- SiOCH, modeled as methylated amorphous SiO2 with 2.8 Si-CH3 and 1.4 OH per nm², reaction [C4H12NSi]* + Ru(cymene)(chd) → [C4H12NSi]Ru(cymene)* + chd (Ru(cymene)(chd) = (1,3-cyclohexadiene)(p-cymene)ruthenium) at a full inhibitor layer of bis(dimethylamino)dimethylsilane (bound by SiMe2(NMe2)2 + H* → SiC4H12N* + C2H7N; 0.7 per nm²), 1.45 nm² cell, gas at 10 Pa: transition-state theory on rev-vdW-DF2//r²SCAN+rVV10 (remark: not checked against measurements; from a constrained structure, not a true saddle; one patch of a glass that a learned potential made; the products lie above the transition state; the slab may have a lower form; the top may be a constrained point on the way into the layer; with estimated vibrations) log10 of the rate constant of the reaction from the adsorbed state in s⁻¹ (250 °C) -10.5